Calculated properties

Crystal & Symmetry & Functional & Remark & Result \\
\hline
Au2LaPb2 & I4/mmm, no. 139 & PBEsol & - & volume 26.1 Å³/atom \\
In3P2N & P3m1 & r2SCAN & - & density 5.245 g/cm³; mean distance to the nearest neighbour 2.361 Å; lattice constant a 3.963 Å; lattice constant c 9.784 Å; mean distance from the N site to its 4 nearest neighbours 2.309 Å \\
LaNaOS & P4/nmm, no. 129 & r2SCAN & - & static dielectric constant 21.1 \\
RbMg3ZnPAs2 & Pmm2 & PBEsol & - & shear modulus (Hill average) 12.66 GPa; Young's modulus (Hill average) 33.43 GPa; longitudinal speed of sound in a polycrystal 3.682 km/s \\
MgZnSiO4 & Cmc21 & HSE06 & - & calculated band gap 5.09 eV \\
Nb3W3Mo3MnFe2 & Imm2 & r2SCAN & doubtful & density 11.71 g/cm³; mean distance to the nearest neighbour 2.692 Å; lattice constant a 4.414 Å; lattice constant b 13.23 Å; lattice constant c 6.237 Å; mean distance from Mn to its 8 nearest neighbours 2.691 Å \\
AsSbSiZn & Cc, no. 9 & PBEsol & doubtful & electron effective mass 0.05 m_e \\
GeSi4Sn & I-4m2, no. 119 & r2SCAN & - & volume 22.7 Å³/atom \\